Calculated properties

When Mo2CoNi2Si4 (P3m1) is calculated with vdW-DF-cx, the heat of formation is -0.11 eV per atom.
We ran HSE06 on ZnMnSrP (P4/nmm, No. 129) (remark: doubtful) and found that its heat of formation is -0.53 eV per atom.
We ran MS0 on Hf2WNbTe8 (Pmm2, No. 25) (remark: doubtful: it includes the strain energy of another functional's geometry) and found that its heat of formation is -0.43 eV per atom.
When Hf2O (P-3m1, No. 164) is calculated with RPA@r2SCAN, the heat of formation is -1.81 eV per atom.
When Hf3TaBi2As2 (P3m1) is calculated with HSE06, the heat of formation is -0.55 eV per atom.
We ran RPA@r2SCAN on Mo2N (P-31m, No. 162) and found that its heat of formation is -0.26 eV per atom. In experiments on Mo2N (phase not stated), the formation enthalpy is -19.5 kcal/mol (298.15 K, combustion calorimetry).
When ordered AlAs0.75Sb0.25 (R3m, No. 160) is calculated with r2SCAN+rVV10 (remark: doubtful: it includes the strain energy of another functional's geometry), the heat of formation is -0.48 eV per atom.
We ran r2SCAN+SOC on Bi2PbSr (P4/mmm, No. 123) and found that its heat of formation is -0.51 eV per atom.
We ran PET-OMat-S (machine-learned potential) on CdHg5S2Te4 (P3m1) and found that its heat of formation is -0.16 eV per atom.
We ran GGA-PBEsol on In2Ir2La (I4/mmm, No. 139) and found that its heat of formation is -0.23 eV per atom.
We ran SevenNet-0 (machine-learned potential) on RhCs2F5 (P4/mmm, No. 123) and found that its heat of formation is -2.25 eV per atom.
We ran r²SCAN on ordered Mg0.25Zn0.75S (P-43m, No. 215) and found that its heat of formation is -1.15 eV per atom.
When BaCuO2 (Cmmm) is calculated with GGA-PBEsol, the heat of formation is -1.63 eV per atom.
When Cd5Hg3S7Se (P3m1, No. 156) is calculated with LDA (remark: doubtful: it includes the strain energy of another functional's geometry), the heat of formation is -0.50 eV per atom.
We ran PET-OMAD-S (machine-learned potential) on SnCu2SiP4 (Ama2, No. 40) and found that its heat of formation is -0.07 eV per atom.
We ran GGA-PBEsol on ZnAgAsO4 (I-4, No. 82) and found that its heat of formation is -1.03 eV per atom.
When SnZn3Ir4 (I4/mmm, No. 139) is calculated with HSE06, the heat of formation is -0.32 eV per atom.
We ran OFR2 on GaTi3Zr3Hf (P3m1, No. 156) (remark: doubtful: it includes the strain energy of another functional's geometry) and found that its heat of formation is -0.06 eV per atom.
We ran optPBE-vdW on AlNi2RuC (P4/mmm, No. 123) and found that its heat of formation is -0.20 eV per atom.
When MgIr2S6 (Cmmm) is calculated with LDA (remark: doubtful: it includes the strain energy of another functional's geometry), the heat of formation is -0.43 eV per atom.
We ran GGA-PBEsol on Al2NbHf5C4 (P3m1, No. 156) and found that its heat of formation is -0.83 eV per atom.
We ran LAK on GeSi10C5 (P3m1, No. 156) (remark: doubtful: it includes the strain energy of another functional's geometry) and found that its heat of formation is 0.65 eV per atom.
When AgBC4As4 (P-43m) is calculated with r2SCAN+D4, the heat of formation is 1.27 eV per atom.
We ran r²SCAN on Cu3Bi2YO6 (C2/m, No. 12) and found that its heat of formation is -1.50 eV per atom.